{"compound": "Al", "space_group": "#225", "system": "isolated [100] wire in vacuum, 0.55 nm in diameter,, 6 atoms/cell, 300 K, I ∥ wire axis", "method": "RPBE on rescaled r²SCAN geometries", "remark": "not checked against measurements; partly reconstructed from the ideal cut", "Sharvin conductance [G₀]": 5.04, "ballistic conductance per unit cross-sectional area [×10¹⁵ S/m²]": 1.58, "Sharvin conductance per unit area relative to the bulk value": 1.03, "bulk-normalized conductivity (CRTA, same τ as bulk)": 0.969}
{"compound": "MoSi2", "space_group": "I4/mmm", "system": "free-standing 1.06 nm diameter [100] nanowire, 21 atoms per repeat, as Mo7Si14, 300 K, current along the wire", "method": "PBEsol on rescaled r²SCAN geometries", "remark": "not checked against measurements; functionals differ widely on its moments; its moments gain little, and may vanish with more k-points", "Sharvin conductance [G₀]": 5.92, "ballistic conductance per unit cross-sectional area [×10¹⁵ S/m²]": 0.526, "Sharvin conductance per unit area relative to the bulk value": 4.47, "bulk-normalized conductivity (CRTA, same τ as bulk)": 2.65}
{"compound": "Al3Sc", "space_group": "#221", "system": "isolated [111] wire in vacuum, 0.61 nm in diameter,, periodic Al9Sc3 cell of 12 atoms, current parallel to the wire, at 300 K", "method": "RPBE on rescaled r²SCAN geometries", "remark": "not checked against measurements; functionals differ widely on its moments", "ballistic conductance for a Fermi level shift of -0.2 eV [G₀]": 3.39, "ballistic conductance for a Fermi level shift of -0.1 eV [G₀]": 2.39, "ballistic conductance for a Fermi level shift of +0.1 eV [G₀]": 2.69, "ballistic conductance for a Fermi level shift of +0.2 eV [G₀]": 4.53}
{"compound": "TaAs", "space_group": "I41md", "system": "free-standing 1.28 nm diameter [110] nanowire, 36 atoms per repeat, as Ta18As18, 300 K, current along the wire", "method": "DFT-r2SCAN", "remark": "not checked against measurements; partly reconstructed from the ideal cut; the k-mesh may miscount a channel", "ballistic conductance for a Fermi level shift of -0.2 eV [G₀]": 4.92, "ballistic conductance for a Fermi level shift of -0.1 eV [G₀]": 4.35, "ballistic conductance for a Fermi level shift of +0.1 eV [G₀]": 4.01, "ballistic conductance for a Fermi level shift of +0.2 eV [G₀]": 3.06}
{"compound": "IrSi", "space_group": "#62", "system": "isolated [100] wire in vacuum, 0.62 nm in diameter,, periodic Ir6Si6 cell of 12 atoms, current parallel to the wire, at 300 K", "method": "DFT-r2SCAN", "remark": "not checked against measurements; magnetic here, unlike the bulk, perhaps spuriously; functionals differ widely on its moments", "ballistic conductance for a Fermi level shift of -0.2 eV [G₀]": 2.31, "ballistic conductance for a Fermi level shift of -0.1 eV [G₀]": 2.14, "ballistic conductance for a Fermi level shift of +0.1 eV [G₀]": 2.09, "ballistic conductance for a Fermi level shift of +0.2 eV [G₀]": 2.03}
{"compound": "WSi2", "space_group": "I4/mmm", "system": "free-standing 0.58 nm diameter [110] nanowire, 9 atoms per repeat, as W3Si6, 300 K, current along the wire", "method": "DFT-r2SCAN", "remark": "not checked against measurements; partly reconstructed from the ideal cut; magnetic here, unlike the bulk, perhaps spuriously", "ballistic conductance for a Fermi level shift of -0.2 eV [G₀]": 2.53, "ballistic conductance for a Fermi level shift of -0.1 eV [G₀]": 2.94, "ballistic conductance for a Fermi level shift of +0.1 eV [G₀]": 3.80, "ballistic conductance for a Fermi level shift of +0.2 eV [G₀]": 3.06}
{"compound": "IrAl", "space_group": "Pm-3m", "system": "free-standing 1.53 nm diameter [110] nanowire, 58 atoms per repeat, as Al29Ir29, 300 K, current along the wire", "method": "DFT-r2SCAN", "remark": "not checked against measurements; magnetic here, unlike the bulk, perhaps spuriously; functionals differ widely on its moments; its moments gain little, and may vanish with more k-points; the k-mesh may miscount a channel", "ballistic conductance for a Fermi level shift of -0.2 eV [G₀]": 9.18, "ballistic conductance for a Fermi level shift of -0.1 eV [G₀]": 10.4, "ballistic conductance for a Fermi level shift of +0.1 eV [G₀]": 8.65, "ballistic conductance for a Fermi level shift of +0.2 eV [G₀]": 7.58}
{"compound": "Co", "space_group": "#194", "system": "isolated [2-1-10] wire in vacuum, 0.61 nm in diameter,, 7 atoms/cell, 300 K, I ∥ wire axis", "method": "r²SCAN on rescaled PBEsol geometries", "remark": "not checked against measurements", "ballistic conductance for a Fermi level shift of -0.2 eV [G₀]": 4.95, "ballistic conductance for a Fermi level shift of -0.1 eV [G₀]": 5.13, "ballistic conductance for a Fermi level shift of +0.1 eV [G₀]": 5.60, "ballistic conductance for a Fermi level shift of +0.2 eV [G₀]": 5.92}
{"compound": "Au", "space_group": "#225", "system": "isolated [100] wire in vacuum, 1.32 nm in diameter,, 32 atoms/cell, 300 K, I ∥ wire axis", "method": "DFT-r2SCAN", "remark": "not checked against measurements", "ballistic conductance for a Fermi level shift of -0.2 eV [G₀]": 9.51, "ballistic conductance for a Fermi level shift of -0.1 eV [G₀]": 10.4, "ballistic conductance for a Fermi level shift of +0.1 eV [G₀]": 14.4, "ballistic conductance for a Fermi level shift of +0.2 eV [G₀]": 12.8}
{"compound": "MoP", "space_group": "#187", "system": "isolated [2-1-10] wire in vacuum, 1.21 nm in diameter,, periodic Mo13P13 cell of 26 atoms, current parallel to the wire, at 300 K", "method": "RPBE on rescaled r²SCAN geometries", "remark": "not checked against measurements; functionals differ widely on its moments; the k-mesh may miscount a channel", "Sharvin conductance [G₀]": 7.18, "ballistic conductance per unit cross-sectional area [×10¹⁵ S/m²]": 0.475, "Sharvin conductance per unit area relative to the bulk value": 0.785, "bulk-normalized conductivity (CRTA, same τ as bulk)": 0.280, "majority-spin fraction of the ballistic conductance [%]": 39}
{"compound": "Nb", "space_group": "#229", "system": "isolated [110] wire in vacuum, 1.09 nm in diameter,, 24 atoms/cell, 300 K, I ∥ wire axis", "method": "PBEsol on rescaled r²SCAN geometries", "remark": "not checked against measurements; functionals differ widely on its moments; the k-mesh may miscount a channel", "ballistic conductance for a Fermi level shift of -0.2 eV [G₀]": 10.3, "ballistic conductance for a Fermi level shift of -0.1 eV [G₀]": 11.6, "ballistic conductance for a Fermi level shift of +0.1 eV [G₀]": 11.1, "ballistic conductance for a Fermi level shift of +0.2 eV [G₀]": 10.2}
{"compound": "Rh", "space_group": "#225", "system": "isolated [100] wire in vacuum, 0.43 nm in diameter,, 4 atoms/cell, 300 K, I ∥ wire axis", "method": "RPBE on rescaled r²SCAN geometries", "remark": "not checked against measurements", "Sharvin conductance [G₀]": 3.88, "ballistic conductance per unit cross-sectional area [×10¹⁵ S/m²]": 2.02, "Sharvin conductance per unit area relative to the bulk value": 0.869, "bulk-normalized conductivity (CRTA, same τ as bulk)": 0.497, "majority-spin fraction of the ballistic conductance [%]": 37}